First-principles data

[DFT-LDA] cubic NiH (nickel monohydride) [Fm-3m, no. 225], (110) surface plane, 9.1 Å thin film: work function = 4.35 eV
[r2SCAN meta-GGA] trigonal ZrSeTe [P3m1, no. 156], two-dimensional (2D) nanosheet, 2-layer (remark: doubtful): work function = 5.06 eV
[GGA-PBE] cubic RuRhGa2 [Fm-3m, no. 225], (110) surface plane, 4.2 Å thin film: work function = 4.52 eV
[GGA-PBE] FeB-type titanium monosilicide, (100) surface plane, 13.1 Å thin film: work function = 2.94 eV
[PW91] In [I4/mmm], (001) surface, 18.3 Å film: work function = 3.96 eV [experiment: In (tetragonal, I4/mmm): work function 4.12 eV]
[GGA-PBEsol] CoNiAs2 [P-3m1], (11-20) surface, 7.2 Å film: work function = 5.03 eV
[vdW-DF-cx] CoGa2 [P4/mmm], (001) surface, 5.7 Å film: work function = 4.25 eV
[GGA-PBEsol] beta-elemental tin [I41/amd, no. 141], (110) surface plane, 12.4 Å thin film: work function = 4.43 eV [experiment: Sn (I41/amd): work function 4.5 eV]